First-principles data

[r2SCAN+rVV10] Ta2TiO6 (P42/mnm) (remark: doubtful: it includes the strain energy of another functional's geometry): ΔHf = -3.09 eV/atom
[r2SCAN+rVV10] Nb4SnC2S (P-6m2), neutral vacancy on the Sn sublattice, supercell size: 32 atoms: DOS within ~0.4 eV of EF = 0.432 states/eV per atom
[DFT (r2SCAN)] Mg2Hg4S2TeSe3 (P1): arithmetic mean of the Voigt and Reuss shear moduli = 15.09 GPa, E_Hill = 41.11 GPa, MgHg2STe2–MgHg2SSe2 mixing energy (Cm endmembers as reference) = -2.293 meV per atom, Poisson's ratio νH in the Hill approximation = 0.362, longitudinal wave velocity of the polycrystalline aggregate = 3.327 km/s, polycrystalline shear wave velocity = 1.548 km/s
[rVV10] TiMo2Al2, slab cut parallel to the (100) plane, thickness ≈ 10 Å, indices referred to the ordered cell: computed band gap = 0.00 eV
[r2SCAN+D3(BJ)] CsAgC2 (P42/mmc), As substituting for C, 1 in 16: net spin magnetic moment per cell = 1 Bohr magnetons, maximum atom-resolved spin moment = 0.318 Bohr magnetons
[DFT-PBEsol] Ca4MgAg3 (P4/mmm), neutral vacancy on the Ca sublattice, supercell size: 32 atoms: DOS within ~0.4 eV of EF = 0.689 states/eV per atom
[HISS] SrYAgSTe2 (Cmcm), (010) surface, d_slab = 7.1 Å (remark: doubtful: it includes the strain energy of another functional's geometry): surface energy γ = 0.49 J/m^2
[DFT (r2SCAN)] Ca6AuZn5 (C2/m), Mg replacing Zn (next to 8 Ca), 1 in every 15 substituted: DOS within ~0.4 eV of EF = 0.637 states/eV per atom